Calculated properties

Within r2SCAN, Ta2Nb3VN6 (P-6m2) is found to have a formation enthalpy of -1.25 eV/atom.

Within PBEsol, Mn5Ge (Cmmm) (remark: doubtful) is found to have a formation enthalpy of -0.10 eV/atom.

Within PET-OMAD-S (machine-learned potential), MgCuP (P4/nmm) is found to have a formation enthalpy of -0.45 eV/atom.

TiCu2Sn (I4/mmm) was studied in HSE06 (remark: doubtful: it includes the strain energy of another functional's geometry), where its formation enthalpy equals -0.05 eV/atom.

Ba3Sn2PbO9 (P-3m1) was studied in r2SCAN, where its formation enthalpy equals -2.27 eV/atom.

Mg2Ge3 (Pnnm) was studied in r2SCAN, where its formation enthalpy equals 0.11 eV/atom.

RbLaIn2I6 (R3) was studied in r2SCAN+SOC, where its formation enthalpy equals -1.37 eV/atom.

Co2RuAl3 (P4/mmm) was studied in mBEEF, where its formation enthalpy equals -0.74 eV/atom.